{"formula": "S-site CH substitutional in a freestanding trigonal-prismatic (2H) MoS2 monolayer", "xc": "r2SCAN+rVV10", "remark": "a lower bound, as the guest's own compounds aren't counted; not checked against measurements", "E_f(q=0) under Mo-rich conditions with graphite and H2 gas as the C and H references [eV]": 1.40, "E_f(q=0) under S-rich conditions with graphite and H2 gas as the C and H references [eV]": 2.79}
{"formula": "Ti on W's site beside O on Se's site in free-standing monolayer 2H-WSe2", "xc": "DFT-HSE06", "remark": "not checked against measurements", "formation energy when neutral (from hcp Ti, O2 gas, bcc W and solid Se) [eV]": -2.40}